formula & space group & system & method & third- to second-order force ratio F$_3$/F$_2$ in percent at classical thermal displacements & percentage of the inverse lifetime of heat-carrying phonons due to four-phonon collisions & off-diagonal contribution to lattice thermal conductivity in percent \\
\hline
half-Heusler ZrNiGe & - & at 600 K & r2SCAN meta-GGA & 17 & 12 & 1 \\
Sr$_2$Cu(PO$_4$)$_2$ & C2/m & at 300 K & r2SCAN meta-GGA & 14 & 15 & 9 \\